DFT results

Q: What does DFT-r2SCAN give for Ti₂CuN in Cmcm, no. 63?
A: The N(EF) is 0.45 per eV per atom.

Task: estimate the DFT-r2SCAN result for Ba3PdGa3 in Cmcm.
Answer: N(EF) 0.65 per eV per atom

Task: estimate the DFT-r2SCAN result for Nb6C2N in P-3m1.
Answer: N(EF) 0.34 per eV per atom

Q: What does DFT-r2SCAN give for Ir₂Zn₃Sn₂ in P6₃/mmc, no. 194?
A: The N(EF) is 0.41 per eV per atom.

Q: What does DFT-r2SCAN give for Ca₄LaPd₅ in P4/mmm, no. 123?
A: The N(EF) is 0.32 per eV per atom.

Q: What does DFT-r2SCAN give for Sc₂NiIr in Fm3̄m, no. 225?
A: The N(EF) is 0.54 per eV per atom.

Task: estimate the DFT-r2SCAN result for Nb₆RuZn in I4/mmm, no. 139.
Answer: N(EF) 0.73 per eV per atom

Task: estimate the DFT-r2SCAN result for Zr₄RhSi in I422, no. 97.
Answer: N(EF) 0.74 per eV per atom

Q: What does DFT-r2SCAN give for Zr₂Be₂Zn in Cmmm, no. 65?
A: The N(EF) is 0.49 per eV per atom.

Q: What does DFT-r2SCAN give for V2ZnGa in P4/mmm?
A: The N(EF) is 0.33 per eV per atom.

Task: estimate the DFT-r2SCAN result for TiCrMn in Imma, no. 74.
Answer: N(EF) 0.55 per eV per atom

Task: estimate the DFT-r2SCAN result for La₃Ir₃Ga₈ in Immm, no. 71.
Answer: N(EF) 0.55 per eV per atom

Task: estimate the DFT-r2SCAN result for W8Mn in I4/mmm.
Answer: N(EF) 0.51 per eV per atom

Q: What does DFT-r2SCAN give for LaZn₂ in P6/mmm, no. 191?
A: The N(EF) is 0.92 per eV per atom.

Task: estimate the DFT-r2SCAN result for Hf₅Sn₃S in P6₃/mcm, no. 193.
Answer: N(EF) 0.38 per eV per atom

Task: estimate the r2SCAN+rVV10 result for InTe₂ in Cmcm, no. 63.
Answer: N(EF) 0.25 per eV per atom

Q: What does DFT-r2SCAN give for MgHf₂Co₂ in P4/mbm, no. 127?
A: The N(EF) is 0.86 per eV per atom.

Q: What does DFT-r2SCAN give for Pd₈TeSe₂ in C2/m, no. 12?
A: The N(EF) is 0.48 per eV per atom.

Q: What does DFT-r2SCAN give for Ba₄GdTc₃O₁₂ in C2/m, no. 12?
A: The N(EF) is 0.20 per eV per atom.

Q: What does DFT-r2SCAN give for BaZn3 in P63/mmc?
A: The N(EF) is 0.46 per eV per atom.

Task: estimate the DFT-r2SCAN result for LaCo₃Ni₂ in P6/mmm, no. 191.
Answer: N(EF) 0.90 per eV per atom

Q: What does DFT-r2SCAN give for Sc₄GeN₂S in P6̄m2, no. 187?
A: The N(EF) is 0.29 per eV per atom.

Q: What does DFT-r2SCAN give for Ca₂Au₂Sn in Immm, no. 71?
A: The N(EF) is 0.27 per eV per atom.

Q: What does DFT-r2SCAN give for Pt2Ge in Pnma?
A: The N(EF) is 0.22 per eV per atom.